formula  symmetry  case  method  total magnetic moment per atom [μ_B/atom]
Co₂Fe₂N  P4/mmm  ε_biax = +1.6% in the (001) plane  r2SCAN  1.78
Cu₄Co  R3̄m  -  r2SCAN  0.36
SnNiO₂Cl₂  -  nanosheet, uniaxial strain of -0.75% parallel to the shortest primitive vector  HSEsol  0.33
FeTiTe₄  P2/m  ε_biax = -1% in the (100) plane  rVV10  0.00
AgCo  P3m1  FM ordering  PBEsol  0.82
MnCdPI  Cm  biaxially strained by +2% in the (001) plane, cell otherwise fixed  LDA  0.00
Co3Pt3Ni2  R3m  -  PBEsol  0.94
Fe2NO5  I41/amd  -  PBEsol  0.00
Ni₂CoW  F4̄3m  at the lattice parameters of FeCoNi₂  PBE  0.00
ordered Ba₀.₅Ca₀.₅RuO₃  I4̄2m  at the lattice parameters of SrCaRu₂O₆  optB88-vdW  0.35
MnSb₂Se₂Te₂  -  nanosheet  vdW-DF2  0.71
CsCuVN2  P-4m2  -  PBEsol  0.06
VTiO₄  Cmmm  -  PBEsol+U  0.17
LaGdCuO4  I4mm  +1.5% biaxial strain in the (001) plane, other dimensions held  PBE  0.99
NbVO₂Se₂  Cmmm  -  BLYP  0.00
EuCO₃  R3m  at the lattice parameters of BaCO₃  PBE  1.40
KFeCl3  Pnma  -0.75% biaxial strain in the (010) plane  PBEsol  0.80
VBaCsO₃  Cmce  -  r2SCAN  0.00
Fe3Co3Pb2C2  P-4m2  -  PBEsol  0.22
CrLi₂F₆  P4₂/mnm  +1% uniaxial deformation along [001]  PBEsol  0.22
FeSbO₄  Cmmm  -  rSCAN  0.00
Sn₆Ni₃Gd  Pmmn  -  PBE+U  0.73
NaMn2InTe4  I-42m  -  HSE06  0.00
CuNi  Pm3̄m  -  r2SCAN  0.12